## Li₃Ba₃Sm₂ScO₉ (#15)
r2SCAN+rVV10 results
ρ: 5.90 g/cm^3
ΔE vs. competing phases: 18 meV atom⁻¹

## (010)-oriented BeZn₂Si₃As₆ surface (#33)
r²SCAN results
IP: 5.3 eV

## Mg₃Ga₈Al₂Sn₃P₁₆ (#112)
HSE results
calculated bandgap energy: 2.2 eV

## Ba2La3AsSe2S2 (I4/mmm)
r²SCAN results
average volume per atom: 30 A^3/atom

## (001)-oriented Rb₃Ba₁₀Cu₂Nb₁₅O₅₀ surface (#10)
the study of adsorption in HSE06 (starting from r2SCAN's structures) results
adsorption energy E_ads of H₂O calculated with the HSE06 hybrid functional: -0.62 eV

## AlSiCN (Pmn21), interstitial Cu
r2SCAN, against HSE06's band edges results
defect donor level below the conduction band edge: 0.78 eV
depth of the defect's deepest level from the nearer band edge: 0.78 eV

## Ti₆GaC₅Sb (#11)
r²SCAN results
calculated bandgap energy: 0.0 eV

## SmTa₂₆BC₂₆ (#164)
r²SCAN results
ρ: 14.07 g/cm^3
ΔE vs. competing phases: 28 meV atom⁻¹
density of states at the Fermi level: 0.30 per eV per atom

## BaZnO₂ (#152)
GGA-PBEsol results
total magnetic moment per atom: 0.0 μB per atom

## Bi₂Si₂O₇ (#12), B_Si
r2SCAN, against HSE06's band edges results
depth of the defect's deepest level from the nearer band edge: 0.83 eV
acceptor transition level relative to the valence band maximum: 0.83 eV

## Zn2SnSiN4 (Pna21)
HSE results
calculated bandgap energy: 2.7 eV

## Ti₃TaN₄ (#139)
r²SCAN results
K_0: 312 GPa

## Ba₂Pd₂Zn (#71)
r²SCAN results
modulus of rigidity (G): 14 GPa
elastic modulus (E): 36 GPa

## Ba₆Sr₄V₆O₂₅ (#143)
r²SCAN results
E_f: -3.1 eV/atom

## Zr₅TiMo₁₂O₄₇Se (#8)
r2SCAN+rVV10 results
K_0: 28 GPa

## La₃OsIr₂In₃ (#189)
r²SCAN results
K_0: 101 GPa